Compound	Symmetry	System	Functional	Dissolution energy of gallium [eV]	Ga solution enthalpy at saturation [eV]	Volume change per Ga solute atom [Å3]	ΔH_sol(saturation) − ΔH_sol(elemental reference) [eV]
TcGe2	C2/m	isolated Ga solute atom	r2SCAN	0.24	0.41	0.1	0.17
ScGe (scandium monogermanide)	P-62m	isolated Ga solute atom	r2SCAN	0.80	1.04	1.0	0.24
ThSi2-type YSi2	I41/amd	dilute Ga solute	r2SCAN	-0.41	-0.14	1.8	0.27